Simulation summary

formula; symmetry; theory; result; experiment
tetragonal BaLaCoSe₄; I4mm; r²SCAN; "mass density 5.953 g cm⁻³; nearest-neighbor distance averaged over all atoms 2.634 Å; unit-cell edge length a 4.561 Å; length of lattice vector c 17.46 Å; average distance from the Se site to its first coordination shell 2.440 Å"; -
triclinic Ta₄HfNb₃C₄; P1; GGA-PBEsol; "mass density 12.21 g cm⁻³; nearest-neighbor distance averaged over all atoms 2.179 Å; unit-cell edge length a 5.848 Å; unit-cell parameter b 5.882 Å; length of lattice vector c 6.224 Å; average distance from Nb to its 3 nearest neighbors 2.195 Å"; -
cubic SrAgRhH₆; F4̄3m; r²SCAN; "mass density 5.293 g cm⁻³; nearest-neighbor distance averaged over all atoms 1.859 Å; unit-cell edge length a 7.256 Å; mean distance between the strontium site and the 12 closest atoms 2.570 Å"; -
trigonal Pb₄HgZnTe₆; P3m1; HSE; "mass density 6.215 g cm⁻³; nearest-neighbor distance averaged over all atoms 2.919 Å; unit-cell edge length a 4.506 Å; length of lattice vector c 28.26 Å; mean distance between the lead site and the 4 closest atoms 3.189 Å"; -
trigonal Ag₂GaTlO₄; P3̄m1; r²SCAN; "mass density 8.221 g cm⁻³; nearest-neighbor distance averaged over all atoms 2.091 Å; unit-cell edge length a 3.181 Å; length of lattice vector c 12.77 Å; mean distance between the thallium site and the 6 closest atoms 2.235 Å"; -
Sr3GeO; Imma; HSE; "mass density 4.533 g cm⁻³; nearest-neighbor distance averaged over all atoms 2.675 Å; unit-cell edge length a 7.124 Å; unit-cell parameter b 10.10 Å; length of lattice vector c 7.159 Å; average distance from Ge to its 12 nearest neighbors 3.579 Å"; -
cubic Ta₃Ir; Pm3̄n; r²SCAN; "mass density 17.92 g cm⁻³; nearest-neighbor distance averaged over all atoms 2.649 Å; unit-cell edge length a 5.145 Å; mean distance between the tantalum site and the 14 closest atoms 2.990 Å"; -
trigonal Sc₂CF₂; P3̄m1; r²SCAN; "mass density 3.700 g cm⁻³; nearest-neighbor distance averaged over all atoms 2.213 Å; unit-cell edge length a 3.291 Å; length of lattice vector c 6.694 Å; mean distance between the scandium site and the 7 closest atoms 2.357 Å"; -
wurtzite BAs; P6₃mc; r²SCAN; "mass density 5.206 g cm⁻³; nearest-neighbor distance averaged over all atoms 2.066 Å; unit-cell edge length a 3.366 Å; length of lattice vector c 5.576 Å; closest interatomic contact involving boron 2.066 Å"; BAs (F-43m): density 5.22 g/cm³
rhombohedral PbSc₂HfO₆; R3; r²SCAN; "mass density 7.290 g cm⁻³; nearest-neighbor distance averaged over all atoms 2.099 Å; unit-cell edge length a 5.549 Å; length of lattice vector c 14.65 Å; mean distance between the hafnium site and the 6 closest atoms 2.107 Å"; -
trigonal Ti₂C; R3̄m; r²SCAN; "mass density 4.512 g cm⁻³; nearest-neighbor distance averaged over all atoms 2.113 Å; unit-cell edge length a 3.082 Å; length of lattice vector c 14.46 Å; mean distance between the titanium site and the 3 closest atoms 2.113 Å"; -
hexagonal NbNiCuAl; P6̄m2; r²SCAN; "mass density 7.294 g cm⁻³; nearest-neighbor distance averaged over all atoms 2.476 Å; unit-cell edge length a 4.073 Å; length of lattice vector c 7.673 Å; average distance from the Nb site to its first coordination shell 2.743 Å"; -
LaPtGa3; I4mm; r²SCAN; "mass density 8.996 g cm⁻³; nearest-neighbor distance averaged over all atoms 2.636 Å; unit-cell edge length a 4.363 Å; length of lattice vector c 10.53 Å; mean distance between the lanthanum site and the 16 closest atoms 3.375 Å"; -
Ag2SnSb; R-3m; GGA-PBEsol; "mass density 8.476 g cm⁻³; nearest-neighbor distance averaged over all atoms 2.887 Å; unit-cell edge length a 4.495 Å; length of lattice vector c 15.32 Å; mean distance between the silver site and the 6 closest atoms 2.892 Å"; -
tetragonal Cd₂SiGeN₄; I4̄; HSE; "mass density 6.423 g cm⁻³; nearest-neighbor distance averaged over all atoms 1.892 Å; unit-cell edge length a 4.843 Å; length of lattice vector c 8.413 Å; average distance from Ge to its 4 nearest neighbors 1.857 Å; average distance from Si to its 4 nearest neighbors 1.750 Å"; -
triclinic AgBi₃S₆; P1̄; r²SCAN; "mass density 6.208 g cm⁻³; nearest-neighbor distance averaged over all atoms 2.583 Å; unit-cell edge length a 4.220 Å; unit-cell parameter b 6.947 Å; length of lattice vector c 8.789 Å; average distance from the S site to its first coordination shell 2.600 Å"; -